First-principles data

| crystal | case | theory | remark | shortest Al-N distance from the solute [angstrom] | shortest Al-Si distance from the solute [angstrom] | QTAIM charge of the Al solute [e] | Voronoi polyhedral volume of the Al solute atom [Å^3] |
|---|---|---|---|---|---|---|---|
| substitutional Al on Mo sites at the MoSi2(110)/TiN(111) interface (tetragonal MoSi2, N-terminated TiN) | lowest-energy site, one solute atom per 0.71 nm², 4:9 surface unit cell match, twist angle 0.1°, TiN strain 0.9% and 0.6% | DFT-r2SCAN | an idealized interface, with no sites tried inside the TiN | 1.99 | 2.46 | 2.30 | 12.8 |